Task: estimate the r2SCAN result for the (111) intrinsic stacking fault in a zinc-blende Zn0.667Mg0.333Se random alloy (no segregation) (remark: this method missed its lab check).
Answer: fault energy γ 3.0 mJ/m²